BaCaSr2Te4 (space group #10)
functional: rev-vdW-DF2
formation energy: -1.8 eV atom⁻¹

LiLa2RuO6 (space group C2/m)
functional: DFT (PBEsol)
remark: not the ground state; doubtful: the gap is so narrow that the bands may be crossed or inverted
calculated band-gap energy: 0.1 eV

Br2ClI3K2Zr (space group #8)
functional: DFT-LDA
average electron effective mass: 1.04 m₀

Ag2GeMgSe4 (space group #82)
functional: r2SCAN+D3(BJ)-ATM
V/N: 26 Å3/atom

AuCl2HK4 (space group #10)
functional: r2SCAN0
calculated smallest direct gap: 4.447 eV

MgV2O6 (magnesium metavanadate) (space group #38)
functional: HSE06 hybrid DFT
formation energy: -2.5 eV atom⁻¹
lab value: MgV2O6 (C2/m): formation enthalpy = -2200.5 kJ/mol (298 K)

AuMnO2 (space group #12), using the AgMnO2 cell parameters
functional: HSE06 hybrid DFT
lowest zone-centre optic mode frequency (negative when imaginary): 102.4 1/cm

L12 TaIr3 (space group Pm-3m), at 4 GPa
functional: DFT-LDA
remark: without LO-TO splitting
highest phonon wavenumber at q = 0 (without LO–TO splitting): 186 1/cm

NaICl2 (space group P63/mmc)
functional: DFT (PBEsol)
relative permittivity εr (electronic contribution, averaged over directions): 3.296
static refractive index n(0) averaged over directions: 1.815

C6N6O3 (space group P63/m)
functional: HSE06+D3(BJ)
lowest zone-centre optic mode frequency (negative when imaginary): 57.48 1/cm

ordered Hf0.5Ti0.5Au (space group #99)
functional: PET-MAD-S 1.6 (machine-learned potential)
V/N: 18 Å3/atom

Sc8Si3C3 (space group C2)
functional: PET-OMat-S (machine-learned potential)
remark: doubtful: the cell and its end members may not have kept one structure
enthalpy of mixing ΔH_mix from the I-43d end members Sc4C3 and Sc4Si3: 109.8 meV atom⁻¹

ordered NbAs0.125P0.875 (space group #35), at p = 6 GPa
functional: r2SCAN+rVV10
V/N: 16 Å3/atom

HfPt3S8 (space group #164)
functional: rVV10
lowest zone-centre optic mode frequency (negative when imaginary): 22.01 1/cm

AgInMnTe3 (space group #1)
functional: DFT (PBEsol)
magnetic moment: 0.0 μ_B/atom

Cu2P4SiSn (space group #82)
functional: DFT (PBEsol)
calculated band-gap energy: 0.0 eV